Crystal & Space group & Theory & Mean Ba–neighbor distance (16 nearest neighbors) [Å] \\
\hline
Ba$_3$SrPt$_4$Ni$_4$ & Pmm2, No. 25 & DFT-r2SCAN & 3.251 \\